an individual Fe adatom at the Rh(111) B-step with triangular microfacets was studied in RPBE (remark: the same calculation in r2SCAN+rVV10 missed its lab check on barriers), where its hopping activation energy on the upper side of the step, on the terrace equals 0.184 eV, its hopping activation energy along the base of the step equals 0.407 eV, its interlayer hopping barrier E_a, upper step edge → lower terrace equals 0.602 eV, its excess energy of the hop-down transition state over the terrace-hop transition state equals 0.484 eV, its activation energy for step descent via the exchange mechanism, starting at the upper edge equals 0.358 eV and its additional step-edge barrier for exchange descent, taken as descent saddle energy minus terrace saddle energy equals 0.240 eV.

Within PBEsol, an isolated Fe adatom at the A-type step (square microfacet) of Hf(0001) (remark: the same calculation in r2SCAN+rVV10 missed its lab check on barriers; a lower route may have been missed; functionals disagree on its spin) is found to have a hopping activation energy on the upper side of the step, on the terrace of 0.366 eV and a hopping activation energy along the base of the step of 0.935 eV.

Within RPBE, an individual Cr adatom at the Pt(111) B-step with triangular microfacets (remark: the same calculation in r2SCAN+rVV10 missed its lab check on barriers) is found to have a hopping activation energy on the upper side of the step, on the terrace of 0.156 eV, a hopping activation energy along the base of the step of 0.329 eV, an activation energy for step descent via the exchange mechanism, starting at the upper edge of 0.380 eV and an additional step-edge barrier for exchange descent, taken as descent saddle energy minus terrace saddle energy of 0.286 eV.

Within r2SCAN+rVV10, a single Ni adatom at a close-packed step of Ir(100) (remark: this method missed its lab check on barriers; functionals disagree on its spin) is found to have a hopping activation energy on the upper side of the step, on the terrace of 0.904 eV, a hopping activation energy along the base of the step of 0.798 eV, an interlayer hopping barrier E_a, upper step edge → lower terrace of 1.173 eV, an excess energy of the hop-down transition state over the terrace-hop transition state of 0.312 eV, an activation energy for step descent via the exchange mechanism, starting at the upper edge of 1.661 eV and an additional step-edge barrier for exchange descent, taken as descent saddle energy minus terrace saddle energy of 0.799 eV.

an individual Hf adatom at the Pd(111) B-step with triangular microfacets was studied in r2SCAN+rVV10 (remark: this method missed its lab check on barriers; the adatom is metastable, as it's lower once it enters or rearranges the surface; the slab's magnetism may be an artefact), where its hopping activation energy on the upper side of the step, on the terrace equals 0.075 eV, its hopping activation energy along the base of the step equals 0.501 eV, its interlayer hopping barrier E_a, upper step edge → lower terrace equals 1.407 eV, its excess energy of the hop-down transition state over the terrace-hop transition state equals 1.332 eV, its activation energy for step descent via the exchange mechanism, starting at the upper edge equals 0.105 eV and its additional step-edge barrier for exchange descent, taken as descent saddle energy minus terrace saddle energy equals 0.029 eV.

a single Ta adatom at a close-packed step on the Nb(110) surface was studied in PBEsol (remark: the same calculation in r2SCAN+rVV10 missed its lab check on barriers), where its hopping activation energy on the upper side of the step, on the terrace equals 0.348 eV, its hopping activation energy along the base of the step equals 0.466 eV, its interlayer hopping barrier E_a, upper step edge → lower terrace equals 1.820 eV, its excess energy of the hop-down transition state over the terrace-hop transition state equals 1.258 eV, its activation energy for step descent via the exchange mechanism, starting at the upper edge equals 0.232 eV and its additional step-edge barrier for exchange descent, taken as descent saddle energy minus terrace saddle energy equals -0.330 eV.

an individual Zr adatom at the Au(111) B-step with triangular microfacets was studied in RPBE (remark: the same calculation in r2SCAN+rVV10 missed its lab check on barriers), where its hopping activation energy on the upper side of the step, on the terrace equals 0.087 eV.